Simulation summary

Formula, Symmetry, Method, Remark, Electronic DOS in a window of about ±0.2 eV centered on the Fermi energy [states/eV per atom]
AgAu2Ca2In3Y, #38, AM05, doubtful, 0.538